Compound & Space group & Case & Theory & Remark & VBM depth below vacuum [eV] \\
\hline
orthorhombic Ag3AsSe4(100) slab & Pmn21, #31 & 11.9 Å film & r2SCAN & - & 5.09 \\
Pt4S5Te3 & Pm & sheet, 1 layer & r²SCAN+D3(BJ) & doubtful & 5.12 \\
monoclinic CaTlI3 (calcium thallium iodide) & P21/m, #11 & 2D form, 4 layers & vdW-DF-cx & - & 5.76 \\
trigonal Y2CI2 & P-3m1, #164 & 2D form, 2 layers & r²SCAN+D3(BJ) & - & 5.34 \\
monoclinic Sr2HfBiO6 (strontium hafnium bismuth oxide) & P21/c, #14 & (010) slab, 11.9 Å film & PBEsol & - & 5.32 \\
HfPtSe2Te2 & Cm & sheet, 1 layer & BEEF-vdW & doubtful & 5.16 \\
orthorhombic InGeI3(110) slab & Cmcm, #63 & 4.1 Å film & HSE06 & doubtful: the cell's symmetry or starting geometry may have kept it from a lower structure & 6.28 \\
Ca3N2 & P-3m1 & (10-11) surface, 17.8 Å film & LDA & - & 2.54 \\